Calculated properties

alpha-cristobalite SiO₂ (101) surface carrying 4.9 × 10¹⁴ single silanols/cm², band of the antisymmetric Mo-Cl stretch of Cl bonded to Mo (the lower in wavenumber of 2 such; one mode per cell) at the reacting site after the step O-MoCl4* + SiH4 → O-MoHCl3* + SiH3Cl (earlier: MoCl5 binds at O-H and loses Cl as HCl), cell area 1.6 nm²
functional: rev-vdW-DF2
remark: not checked against measurements; the product may have lower forms; less sure, as it couples to atoms that were held
IR band intensity per simulation cell (electric field along the surface normal): 0.0 km/mol

OH-terminated amorphous InGaZnO₄ (6.9 OH nm⁻²), band of the O-H stretch of OH bonded to Ga (2 modes per cell) at the reacting site before the step O-H* + O-AlCl2* → (O)2AlCl* + HCl (earlier: AlCl3 monomer binds at O-H and loses Cl as HCl), cell area 1.2 nm²
functional: r2SCAN+rVV10
remark: not checked against measurements; one small patch, and a learned potential made the glass; other bonds also changed, which the equation doesn't show
IR band intensity per simulation cell (electric field along the surface normal): 17 km/mol